Formula; Space group; System; Method; Remark; Result
CaMgSn; P4/nmm; -; hybrid DFT (HSE06); -; calculated gap between filled and empty levels 0.154 eV
Zr2TiS2Se4; P3m1; neutral Zr-on-Se antisite (site 2 of 4), 36-atom cell; DFT (LDA); doubtful: a label or description may not fit the structure that was computed; calculated gap between filled and empty levels 0.000 eV
Hg2CdSSe2; Cm; S-site Te, 1/6 substitution; rVV10; -; calculated gap between filled and empty levels 0.000 eV
Zr2N2O; C2/m; neutral missing Zr atom (5-fold site), supercell of 30 atoms; hybrid DFT (HSE06); -; "calculated gap between filled and empty levels 1.342 eV; net spin moment of the cell 2 μB; largest spin moment on one atom 0.470 μB"
HfCrFeAl intermetallic; F-43m; neutral missing Hf atom, supercell of 32 atoms; DFT (r2SCAN); doubtful; calculated gap between filled and empty levels 0.000 eV
BaWO4 (barium tungsten oxide); C2/c; W-site Zn, 1/4 substitution; N12-SX; -; "calculated gap between filled and empty levels 2.777 eV; net spin moment of the cell 4 μB; largest spin moment on one atom 0.760 μB"
rhombohedral As2Te3; -; Te-site Pb (3-fold site), 1/21 substitution; rVV10; -; calculated gap between filled and empty levels 0.000 eV
FeCl4; Cmmm; neutral Fe interstitial, 30-atom cell; rVV10; doubtful: the moment doesn't fit the electron count, so bands are partly filled on this k-mesh; calculated gap between filled and empty levels 0.000 eV
Rb4PbBr6; R-3c; neutral Br vacancy, 44-atom cell; DD-RSH-CAM; -; "calculated gap between filled and empty levels 2.972 eV; net spin moment of the cell 1 μB; largest spin moment on one atom 0.309 μB"
SnGe2Se2Te; P3m1; Ge-site Ga (site 2 of 4), 1/12 substitution; DFT (r2SCAN); -; calculated gap between filled and empty levels 0.000 eV
Ga5In3TeSe7; P3m1; Ga-site Al (site 3 of 5), 1/15 substitution; HSE06+D3(BJ); -; calculated gap between filled and empty levels 0.433 eV
RaPdO2 (radium palladium oxide); Cmcm; neutral missing O atom, supercell of 32 atoms; r²SCANh; -; calculated gap between filled and empty levels 1.103 eV
Cd2OSe; Pnma; Se-site Te, 25% Te doping; DFT (LDA); -; calculated gap between filled and empty levels 0.000 eV
Ta3Al2C (tantalum aluminum carbide); P4132; C-site P, 1/4 substitution; mBEEF; -; calculated gap between filled and empty levels 0.000 eV
InSb5Te9; P1; neutral Sb on the Te site (site 5 of 9), supercell of 30 atoms; r²SCAN+D3(BJ); -; calculated gap between filled and empty levels 0.000 eV
AlIn6As6Sb; R3m; -; HSE12; -; calculated gap between filled and empty levels 0.065 eV
Cd4HgZnTe6 (cadmium mercury zinc telluride); R3; Te-site Bi (next to 4 Cd), 1/12 substitution; DFT (PBEsol); -; calculated gap between filled and empty levels 0.000 eV
rhombohedral BiAlO3; R3c; V substituting for Al, 7.14% V; B3PW91; -; "calculated gap between filled and empty levels 3.182 eV; net spin moment of the cell 2 μB; largest spin moment on one atom 1.819 μB"
Hf4S2Se5Te; Pm; neutral Te vacancy, 48-atom cell; rMS-RPBEl; -; calculated gap between filled and empty levels 0.000 eV
MgZnS2; P-4m2; neutral Zn vacancy, under +1.5% of biaxial strain in the (001) plane, 32-atom cell; RS-DDH; -; "calculated gap between filled and empty levels 0.000 eV; net spin moment of the cell 1.999 μB; largest spin moment on one atom 0.254 μB"
Ga7P2As4Sb; Cm; neutral As on the Ga site (site 2 of 7), supercell of 42 atoms; optB88-vdW; -; calculated gap between filled and empty levels 0.000 eV
CoBaP2O7; P-1; O-site N (site 2 of 7), 7.14% N doping; DFT (r2SCAN); doubtful: two programs disagree under PBEsol; calculated gap between filled and empty levels 1.033 eV
In4Ga3As7 (indium gallium arsenide); P1; neutral missing As atom (site 2 of 7), supercell of 28 atoms; DFT (r2SCAN); -; calculated gap between filled and empty levels 0.000 eV
InGa5Al2Sb8 (indium gallium aluminum antimonide); P1; neutral missing Sb atom (site 2 of 8), supercell of 32 atoms; hybrid DFT (HSE06); -; calculated gap between filled and empty levels 0.000 eV
PbCd2Se3 (lead cadmium selenide); C2/c; neutral F interstitial defect, supercell of 36 atoms; DFT (PBEsol); -; calculated gap between filled and empty levels 0.000 eV
Sn4TiS2Se8; P3m1; -; rVV10; -; calculated gap between filled and empty levels 0.054 eV
vacancy-ordered double perovskite TiK2Cl6; Fm-3m; K-site Sr, 1/8 substitution; r²SCAN+D3(BJ); -; calculated gap between filled and empty levels 0.000 eV
layered hexagonal MoMgN2; -; Mo-site vanadium, 1/8 substitution; hybrid DFT (HSE06); -; calculated gap between filled and empty levels 0.000 eV
AlGa5N5As; P3m1; -; DFT (r2SCAN); -; calculated gap between filled and empty levels 0.000 eV
BiSn2SbSe5; Cm; -; BEEF-vdW; -; calculated gap between filled and empty levels 0.029 eV
Na5NpO6 (sodium neptunium oxide); C2/m; O-site Cl (site 1 of 2), 1/18 substitution; hybrid DFT (HSE06); -; "calculated gap between filled and empty levels 2.745 eV; net spin moment of the cell 1 μB; largest spin moment on one atom 1.244 μB"
Bi2MnGeS6; R3; Bi-site Cd (site 1 of 2), 1/6 substitution; DFT (PBEsol); "not the ground state; doubtful: the moment doesn't fit the electron count, so bands are partly filled on this k-mesh"; calculated gap between filled and empty levels 0.000 eV